formula & system & functional & restoring force F acting on the recoiling F atom at 7.01 fs [eV/Å] & restoring force F acting on the recoiling F atom at 15.67 fs [eV/Å] & restoring force F acting on the recoiling F atom at 26.98 fs [eV/Å] & restoring force F acting on the recoiling F atom at 38.99 fs [eV/Å] & restoring force F acting on the recoiling F atom at 56.27 fs [eV/Å] \\
\hline
rearranged form of fluorinated rutile TiO2(110), with terminal F and bridging F & recoil ejection of F from the surface, one trajectory with 6.419 eV imparted along the outward normal to the topmost atom, F, held to the surface by 1 F-Ti bond, 1.15 nm² surface cell at 0 K & r2SCAN molecular dynamics & 4.08 & 2.95 & 1.69 & 0.86 & 0.30 \\